Simulation summary

WC gives Sc5Ag4In (P4/mmm) a D(E) averaged from about 0.2 eV below to about 0.2 eV above EF of 0.865 states/eV per atom.
AM05 predicts that V2Pt3 (Cmcm) has a D(E) averaged from about 0.2 eV below to about 0.2 eV above EF of 1.025 states/eV per atom.
BEEF-vdW gives Gd3InO (Pm-3m) a D(E) averaged from about 0.2 eV below to about 0.2 eV above EF of 1.796 states/eV per atom, a DOS spin polarization near EF of -64.85 % and a largest local spin magnetic moment μ_spin of 6.789 μ_B.
LDA predicts that tungsten digermanide (I4/mmm) has a D(E) averaged from about 0.2 eV below to about 0.2 eV above EF of 0.290 states/eV per atom and a ⟨vF⟩ of 4.621 10⁵ m/s.